Calculated properties

According to r²SCAN, an O atom (bonded to 4 In; 3.10 Å from the defect) at interstitial H (charge -1; as H on metal; nearest metals In at 1.7 Å, In at 2.0 Å, In at 3.1 Å, In at 3.5 Å and Ga at 3.7 Å) in amorphous 10:1:1 indium-gallium-zinc oxide (remark: such values missed their lab check; a learned potential made the glass; usually not the lowest form at this charge; the sign means little, as η is near 1) has an oxygen-17 quadrupolar coupling C_Q of 1.25 MHz and a quadrupolar asymmetry parameter ηQ of 0.97. At the PBE0-D3(BJ)/SMD//B3LYP-D4 level, the aqueous reaction NH2OH + H14Si9 (SMILES [SiH2]1[SiH]2[SiH2][SiH]3[SiH2][SiH]1[SiH2][SiH]3[SiH2]2) → H15NOSi9 (SMILES NO[Si]12[SiH2][SiH]3[SiH2][SiH]([SiH2][SiH]1[SiH2]3)[SiH2]2) + H2 (undissociated molecules at 1 mol/L in pure water, no explicit solvent) (remark: checked against only a few measurements) shows a reaction free energy at 25 °C of -22.5 kJ mol⁻¹. At the r2SCAN+rVV10 level, the band of the scissor of NH2 bonded to Hf and Si (3 modes per cell) at the reacting site after the step N-H* + HfCl4 → N-HfCl3* + HCl on β-Si3N4(0001) with surface densities of 6.0 nm⁻² for NH2 and 6.0 nm⁻² for NH (1.5 nm² cell) (remark: such values missed their lab check in r2SCAN+rVV10; the product may have lower forms) shows an intensity-weighted band centre (harmonic) of 1562 cm⁻¹ and a harmonic band position after H → D exchange of 1156 cm⁻¹. According to HSE06 on r2SCAN+rVV10 geometries, wz-ZnO with a cation-site Cd concentration of 8.33% ((0001) film at +3% biaxial strain, one quasi-random Zn44Cd4O48 cell, uniform polarization reversal through the layered hexagonal structure) (remark: not checked against measurements) has a barrier height for polarization switching of 145.5 meV per formula unit. According to HSE06 ΔSCF on r2SCAN+rVV10 geometries, an N atom (in C8H24N4Ta; bonded to 2 C and Ta; accepting an H bond from O; one of 4 alike) of the adsorbed product of the step O-H* + Ta(NMe2)5 → O-Ta(NMe2)4* + HNMe2 on α-cristobalite SiO2(101) with 4.9 Q³ silanols/nm² (coverage 0.61 per nm²) (remark: not checked against measurements; the product may have lower forms) has a N 1s core-level shift vs. N bonded to 2 C and Ta in gas-phase Ta(NMe2)5, averaged over 5 such atoms of 0.66 eV. According to r2SCAN+rVV10, the reaction Sn(HCOO)3* + F* + HCOOH(g) → Sn(HCOO)4* + HF(g) at a top Sn atom (originally bonded to 6 F) on SnF4 (001) (1.65 nm² cell) (remark: not checked against measurements; a state may be metastable) has a ΔE_uptake of the ligand of -0.18 eV. According to ωB97M-V/SMD//B3LYP-D4, the cleavage of the Al–Sb bond by aqueous OH⁻ in the AlCl2(H2O)-SbH2 cluster model of AlSb (3 further explicit waters, etchant at 1 mol/L, hydrolysis) (remark: this method missed its lab check; includes the metal's uptake of water; the metal may hold too few waters) has an electronic energy of the reactant complex relative to the isolated reactants of -152.9 kJ mol⁻¹, an electronic energy of the first transition state relative to the separated reactants (Al-Sb breaks) of -127.5 kJ/mol, an electronic energy of the intermediate relative to the separated reactants (with the bond broken and no new group other than water on the metal) of -145.0 kJ/mol, an electronic energy ΔE of the second TS (transfer of H) measured from the separated reactants of -129.4 kJ mol⁻¹ and an electronic energy of the product complex relative to the isolated reactants of -210.8 kJ mol⁻¹. According to r2SCAN+rVV10, tetragonal (P42/nmc) Hf0.75Zr0.25O2:Al with Al at a cation-site fraction of 12.5% and compensating V_O at an O-site fraction of 3.12% (stress-free, one quasi-random Hf21Zr7Al4O62 cell) (remark: this method missed its lab check; the tetragonal cell is distorted, and is tetragonal only on average) has an E − E_Pca2_1 of -42.2 meV per formula unit. According to PBEsol, a single Co adatom on Ti(0001) with both in-plane lattice constants reduced by 1.5% (remark: not checked against measurements; the program warned about an electronic state; functionals disagree on its spin) has a lowest-barrier direction's hop activation energy of 0.279 eV. At the r²SCAN level, a Zn atom (bonded to 4 O; 3.38 Å from the defect) at interstitial H (charge -1; as H on metal; nearest metals Zn at 1.7 Å, Ga at 1.8 Å, Ga at 2.7 Å, Zn at 2.8 Å and Zn at 3.0 Å) in amorphous Ga-Zn oxide (Ga:Zn = 1:2) (remark: not checked against measurements; a learned potential made the glass; usually not the lowest form at this charge; includes a lasting rearrangement of the glass; without the cell's charged background, about 0.2 eV higher per unit of positive charge; with the core hole its sign may differ) shows an initial-state Zn 1s binding energy relative to the average for zinc in the defect-free film of -0.45 eV and a ΔEB(Zn 1s, initial state) with respect to the same site in the defect-free cell of -0.03 eV. At the r²SCAN level, phosphorus at a Σ = 27 (115)[1-10] symmetrical tilt boundary in an fcc copper bicrystal (one solute atom per 1.00 nm²) (remark: this method missed its lab check) shows a minimum segregation energy over all sites, relative to a substitutional site in bulk Cu (negative if bound) of -0.28 eV. According to r2SCAN+rVV10, Ge(111), with one H on each top Ge atom, after adsorbing 0.8 HF per nm² (1.25 nm² cell) (remark: a rebuilt layer, which a real surface needn't reach; this method missed its lab check on level shifts) has a HOMO level of the slab's upper half relative to vacuum of -5.05 eV and a vacuum-referenced CBM projected on the upper half of the slab of -4.23 eV. At the r2SCAN+rVV10 level, the band of the O-C stretch of CH3 bonded to O (one mode per cell) at the reacting site before the step OMe* + H* → MeOH (earlier: MeOH dissociates at a bond to H) on pristine Rh(111) (1.0 nm² cell) shows an average length of the stretching bonds of 1.427 Å and a longitudinal Cartesian force constant between the bonded atoms of 17.6 eV/Å². According to HSE06 ΔSCF, a Ga atom (bonded to 1 O at 1.81 Å and 3 As at 2.55 to 2.65 Å; bonded to the added O; 2.0 Å into the In0.5Ga0.5As from the interface) at an As dangling bond (backed by one Al, one Ga and one In) with O in place of the As (charge 0; 0.7 Å into the In0.5Ga0.5As from the interface) in a stack of Al2O3 on As-terminated In0.5Ga0.5As(001) (remark: atoms' shifts narrowly missed their lab check; one small model of the interface; the alloy is an ordered stand-in) has a defect-induced shift in the Ga 2p binding energy of the same atom of -0.05 eV. According to LAK on r2SCAN geometries, an O atom (neighbours Ga at 1.77 Å (which has 4 O), Ga at 1.85 Å (3 O), Zn at 2.20 Å (5 O); 3.14 Å from the defect) at an O vacancy (charge 0; the missing O was bonded to 2 Ga and 2 Zn; nearest metals Ga at 1.6 Å, Ga at 1.8 Å, Zn at 2.5 Å, Zn at 2.6 Å and Zn at 2.8 Å) in a-GaZnO (Ga:Zn = 2:1) (remark: such values missed their lab check; a learned potential made the glass) has an oxygen-17 quadrupolar coupling C_Q of -5.41 MHz and a quadrupolar asymmetry parameter ηQ of 0.36. At the PBEsol level, the band of the torsion of OH bonded to Si (2 modes per cell) at the reacting site after the step O-H* + HfCl4 → O-HfCl3* + HCl on Si(111), with one OH on each top Si atom (1.2 nm² cell) (remark: not checked against measurements; an idealized termination; the product may have lower forms) shows an IR intensity per cell from the dynamic dipole normal to the surface of 0.0 km/mol. According to HSE06, interstitial O near the interface of HfO2/SiO2 on Si(001) (2.7 Å into the amorphous SiO2 from interface 2, the first interface of SiO2 with HfO2, bonded to 2 Si at charge -1, bonded to 2 Si at charge -2, Fermi level at the VBM of Si, against O2 molecules) (remark: one site in one model; its rebonding leaves an atom further out short of a bond; not converged with the cell's size; not checked against measurements) has a defect formation energy in charge state -1 of -2.73 eV and a defect formation energy in charge state -2 of -1.85 eV. At the HSE06 level, Pt on Si's site near the interface of SiO2 on Si0.75Ge0.25(001) strained to Si (3.4 Å into the Si0.75Ge0.25 from interface 1) (remark: one site in one model; one charge is only metastable) shows a Fermi level position above the Si0.75Ge0.25 VBM where the stable charge state changes between +1 and 0 of -0.23 eV and a Fermi level position above the Si0.75Ge0.25 VBM where the stable charge state changes between -1 and -2 of 1.01 eV. At the r2SCAN with half a core hole level, an O atom (neighbours Ga at 1.93 Å (which has 4 O), Zn at 2.09 Å (5 O), In at 2.15 Å (5 O), In at 2.18 Å (6 O)) in amorphous In-Ga-Zn oxide (In:Ga:Zn = 5:1:3) (defect-free, quenched sample 2, 1 eV broadening, energy scale calibrated to ZnO's measured peak) (remark: such values missed their lab check; a learned potential made the glass) shows an O K-edge XANES onset energy at σ = 0.25 Mb of 532.08 eV, an O K-edge XAS centroid (528–548 eV) of 538.60 eV, an energy position of peak 1 of 2 in the O K-edge X-ray absorption near-edge structure of 536.7 eV and an E_peak (O K-edge XAS, 2nd of 2 peaks) of 539.5 eV. At the PBEsol on r2SCAN+rVV10 geometries level, a substrate-free ZrO2 film with a thickness of 6 cation layers, cut parallel to the (001) plane of the polar Pca21 crystal (polar axis c, 1×2 cell, with 2 × (OH⁻ added on the positive face and H⁺ added on the negative face), doped with 1 Sn for Zr per 53 Å² cell, dopants in the outermost cation layer at the polarization's positive face) (remark: the same calculation in r2SCAN+rVV10 missed its lab check) shows a segregation energy from the film's middle (negative if favorable) of -0.465 eV per Sn. According to binary-encounter-Bethe (BEB) theory on G0W0 levels//ωB97X-D3(BJ), gaseous SiMe2(NEtMe) (name: (ethylmethylamido)dimethylsilicon) (remark: this method missed its lab check) has a maximum total electron-impact ionization cross section of 21.8 Å². At the ωB97M-V//ωB97X-D3(BJ) level, gas-phase abstraction from CrO2Cl2 by CH3 to form CrO2Cl and CH3Cl (remark: this method missed its lab check on transition metals' reaction enthalpies) shows a molar reaction enthalpy ΔrH at T = 298 K of -93.6 kJ mol⁻¹, a reaction free energy ΔG at 100 °C and 1 bar of -104.0 kJ mol⁻¹, a reaction free energy ΔG at 200 °C and 1 bar of -105.8 kJ mol⁻¹, a reaction free energy ΔG at 300 °C and 1 bar of -107.4 kJ mol⁻¹ and a reaction free energy ΔG at 400 °C and 1 bar of -108.6 kJ mol⁻¹. According to DD-r2SCAN, a substitutional zinc impurity at the indium site neighboring hydrogen at an interstitial site in cubic indium oxide (on the In site with 6 O neighbours at a mean 2.19 Å, net spin 1 μB at charge +1 and 0 μB at charge 0, in a metastable form at charge +1) (remark: the host also self-traps holes; such values missed their lab check) has an Eem for hole capture at q = 0 (vertical, if radiative) of 0.11 eV and a vertical photoionisation energy for hole release from charge state +1 of 2.23 eV. At the HSE06 level, Ru_i migration in cubic yttrium oxide (path: the lowest for long-range travel, charge +2) (remark: a change of spin could lower the barrier; not checked against measurements) shows a migration energy ΔEm of 3.16 eV and a volume of migration, defined as +∂Em/∂p of 2.9 Å^3.